{"formula": "ordered Ga₀.₈Al₀.₂N", "sg": "R3m, no. 160", "xc": "r2SCAN", "orientationally averaged effective hole mass (harmonic average) [mₑ]": 0.487}
{"formula": "Ti₂Pt₂GeSi", "sg": "R3m, no. 160", "xc": "LDA", "orientationally averaged effective hole mass (harmonic average) [mₑ]": 0.705}
{"formula": "Al₃PAsSb", "sg": "C222₁, no. 20", "xc": "mBEEF", "orientationally averaged effective hole mass (harmonic average) [mₑ]": 0.348}
{"formula": "Al₂CO", "sg": "P-4m2, no. 115", "xc": "r2SCAN", "orientationally averaged effective hole mass (harmonic average) [mₑ]": 0.698, "energy relative to the R-3m phase [meV atom⁻¹]": 19.03}
{"formula": "SnHfO3", "sg": "R3m", "xc": "BLYP", "orientationally averaged effective hole mass (harmonic average) [mₑ]": 1.049, "G_Hill [GPa]": 48.61, "E_Hill [GPa]": 127.2, "single-crystal elastic constant C11 [GPa]": 218.4, "single-crystal elastic constant C12 [GPa]": 95.76}
{"formula": "K₂Li₄PSb", "sg": "Pmm2, no. 25", "xc": "PBEsol", "orientationally averaged effective hole mass (harmonic average) [mₑ]": 0.374, "G_Hill [GPa]": 12.64, "E_Hill [GPa]": 31.47, "Hill-averaged Poisson ratio": 0.245, "polycrystalline P-wave velocity [km s⁻¹]": 4.093}
{"formula": "Ba₂AuInO₄", "sg": "P4/mmm, no. 123", "xc": "r2SCAN", "remark": "doubtful", "orientationally averaged effective hole mass (harmonic average) [mₑ]": 0.858}
{"formula": "Mg3Al2O6", "sg": "R3m", "xc": "AK13", "orientationally averaged effective hole mass (harmonic average) [mₑ]": 3.660}
{"formula": "AlIn3O4Cl4", "sg": "Fmm2", "xc": "LDA", "orientationally averaged effective hole mass (harmonic average) [mₑ]": 1.473, "energy relative to the composition-weighted average of InOCl and AlOCl in their Pmmn forms [meV atom⁻¹]": 28.23}
{"formula": "SrGeN2", "sg": "I-42d", "xc": "PBEsol", "orientationally averaged effective hole mass (harmonic average) [mₑ]": 0.866, "G_Hill [GPa]": 58.43, "E_Hill [GPa]": 150.2, "single-crystal elastic constant C11 [GPa]": 271.3, "single-crystal elastic constant C12 [GPa]": 74.55}
{"formula": "K₂MgZnAu₂Se₄", "sg": "C222, no. 21", "xc": "MS1", "orientationally averaged effective hole mass (harmonic average) [mₑ]": 0.431}
{"formula": "CsLiS", "sg": "P-6m2, no. 187", "xc": "r2SCAN", "remark": "doubtful", "orientationally averaged effective hole mass (harmonic average) [mₑ]": 1.448}